We ran r²SCAN+rVV10 with HSE06 band edges on a MoTe₂/SnSe₂ heterobilayer (remark: unreliable, as it has next to no gap; this method failed a lab check: barrier for holes) and found that its valence band offset Ev(SnSe₂) − Ev(MoTe₂) is -1.23 eV. When a CH/Bi₂Se₃ heterobilayer is calculated with r²SCAN+rVV10 with HSE06 band edges (remark: unreliable, as it has next to no gap; this method failed a lab check: barrier for holes), the valence band offset Ev(Bi₂Se₃) − Ev(CH) is -0.704 eV. We ran r²SCAN+rVV10 with HSE06 band edges on a PtSeTe/GeH heterobilayer (remark: this method failed a lab check: barrier for holes) and found that its valence band offset Ev(GeH) − Ev(PtSeTe) is -0.294 eV. When an InOCl/MoSi₂N₄ heterobilayer is calculated with r²SCAN+rVV10 with HSE06 band edges (remark: this method failed a lab check: barrier for holes), the valence band offset Ev(MoSi₂N₄) − Ev(InOCl) is 2.79 eV.